DFT results

Compound & System & Theory & Remark & (+6/+4) charge transition level above the a-InGaZnO4 VBM [eV] \\
\hline
C_O near the interface of an a-SiO2 layer on a-InGaZnO4 (model #2) & 6.6 Å deep in a-InGaZnO4, measured from interface 1 & r2SCAN & one site in one model; one charge is only metastable; the glass itself may hold the carrier; includes a wider rearrangement of the stack; an unsure charge correction; the same calculation in HSE06 missed its lab check & 1.61 \\